Calculated properties

1. B2 ruthenium monoaluminide, -1.5% axial strain in the [111] direction: HSE06 (remark: without LO-TO splitting) top zone-centre optical mode 340 cm^-1
2. purple plague (gold dialuminide) (space group Fm-3m), (111) biaxial strain, ε = -1.5%: r²SCAN (remark: without LO-TO splitting) top zone-centre optical mode 274 cm^-1
3. ordered Ga0.5Al0.5P0.75As0.25 (space group P3m1), lattice parameters set to Ga2Al2P3Sb values: GGA-PBEsol (remark: without LO-TO splitting) top zone-centre optical mode 412 cm^-1
4. Rh4Ni (space group I4/m): HSE06 (remark: without LO-TO splitting) top zone-centre optical mode 222 cm^-1
5. Cd3ZnSeTe3 (space group R3m), -1.5% biaxial strain in the (10-10) plane: r²SCAN (remark: without LO-TO splitting) top zone-centre optical mode 217 cm^-1
6. MgZrNi2 (space group Fm-3m), shear strain of +2.25% between the [001] and [110] directions: HSE06 (remark: without LO-TO splitting) top zone-centre optical mode 302 cm^-1
7. Au3Mn2 (space group I4/mmm): GGA-PBEsol (remark: not the ground state; without LO-TO splitting) top zone-centre optical mode 204 cm^-1
8. HfS3 (space group P21/m), +1.8% shear strain between [100] and [010]: rVV10 (remark: without LO-TO splitting) top zone-centre optical mode 491 cm^-1 [lab value: unstrained HfS3 (P21/m): highest zone-centre phonon 527 cm⁻¹ (298 K, Ag mode, Raman)]